Computed values

Ti5V3O16 [P1] by HSE12s (remark: doubtful: it includes the strain energy of another functional's geometry) → enthalpy of mixing ΔH_mix from the Pbca end members TiO2 and VO2 6.728 meV per atom